formula	symmetry	system	method	remark	result
Ag2Ga3	P-3m1	-	LDA	-	density of states within about 0.2 eV of the Fermi level 0.389 states/eV per atom
titanium carbide	Fm-3m	in the ZrC lattice	optB88-vdW	-	density of states within about 0.2 eV of the Fermi level 0.180 states/eV per atom; mean Fermi velocity 5.178 10⁵ m/s
hcp Re	P63/mmc	-1.2% biaxial strain in the (0001) plane	GGA-PBEsol	-	density of states within about 0.2 eV of the Fermi level 0.743 states/eV per atom; Drude plasma energy (mean over directions) 8.000 eV; Drude plasma energy (in the basal plane) 7.357 eV; Drude plasma energy (along c) 9.151 eV; resistivity times mean free path, ρλ (mean over directions) 5.709 10⁻¹⁶ Ω m²; resistivity times mean free path, ρλ (in the basal plane) 6.753 10⁻¹⁶ Ω m²
TaW3	Pm-3m	-	optB86b-vdW	-	density of states within about 0.2 eV of the Fermi level 1.396 states/eV per atom; mean Fermi velocity 3.477 10⁵ m/s
B2 IrAl	Pm-3m	at 5 GPa	GGA-PBEsol	doubtful	density of states within about 0.2 eV of the Fermi level 0.251 states/eV per atom
gamma-CuTi-type TiAg	-	-	PBE+rVV10L	-	density of states within about 0.2 eV of the Fermi level 0.472 states/eV per atom
alpha-tin	Fd-3m	(110) plane strained biaxially by +1.6%, remaining dimensions unchanged	r²SCAN	-	density of states within about 0.2 eV of the Fermi level 0.043 states/eV per atom; energy relative to the unstrained cell 5.645 meV/atom; mean in-plane stress, positive in tension 1.531 GPa
ZrWC2	P-6m2	-	optB88-vdW	-	density of states within about 0.2 eV of the Fermi level 0.178 states/eV per atom; mean Fermi velocity 4.902 10⁵ m/s
B2 RuAl	Pm-3m	-3% biaxial strain in the (001) plane	GGA-PBE	-	density of states within about 0.2 eV of the Fermi level 0.758 states/eV per atom; mean Fermi velocity 5.658 10⁵ m/s; Drude plasma energy (mean over directions) 7.874 eV; Drude plasma energy (in the basal plane) 7.857 eV; Drude plasma energy (along c) 7.908 eV; resistivity times mean free path, ρλ (mean over directions) 5.550 10⁻¹⁶ Ω m²
CrB-type NbB	Cmcm	+1.12% shear strain between [010] and [001]	GGA-PBE	-	density of states within about 0.2 eV of the Fermi level 0.234 states/eV per atom; mean Fermi velocity 5.991 10⁵ m/s
L21 YCu2In	-	-	LDA	-	density of states within about 0.2 eV of the Fermi level 0.328 states/eV per atom; mean Fermi velocity 6.888 10⁵ m/s
VRuSi	F-43m	-	GGA-PBEsol	-	density of states within about 0.2 eV of the Fermi level 1.482 states/eV per atom; mean Fermi velocity 2.313 10⁵ m/s; shear modulus (Hill average) 37.74 GPa; Young's modulus (Hill average) 106.5 GPa; elastic constant C11 236.8 GPa; elastic constant C12 179.1 GPa